DFT results

r2SCAN meta-GGA run on Re3C (P-3m1) finished: magnetic moment = 0.00 μB per atom
HSEsol run on AlBS3 (Cc) finished: magnetic moment = 0.00 μB per atom
r2SCAN meta-GGA run on Ba2ScNbO6 (P-3m1) finished: magnetic moment = 0.00 μB per atom
HSE06 hybrid DFT run on CrO3 (Ama2) finished: magnetic moment = 0.00 μB per atom
r2SCAN meta-GGA run on NaVN2 (R-3m) finished: magnetic moment = 0.00 μB per atom
r2SCAN meta-GGA run on Gd6PdAl2 (Immm, orthorhombic) finished: magnetic moment = 0.00 μB per atom
r2SCAN meta-GGA run on LuGa3 (P63/mmc) finished: magnetic moment = 0.00 μB per atom
r2SCAN+rVV10 run on TlAl2SbO6 (C2/m, monoclinic) finished: magnetic moment = 0.00 μB per atom
r2SCAN+rVV10 run on SmBi3 (Pm-3m, cubic) (remark: 4f moments left out) finished: magnetic moment = 0.00 μB per atom
r2SCAN+U run on Nd5Fe2O12 (C2) (remark: 4f moments left out; the magnetic order is undecided) finished: magnetic moment = 0.37 μB per atom
r2SCAN+U+rVV10 run on LiMnSi2O6 (Cmc21, orthorhombic) finished: magnetic moment = 0.00 μB per atom
r2SCAN+U run on Fe3VO6 (C2/c, monoclinic) finished: magnetic moment = 0.20 μB per atom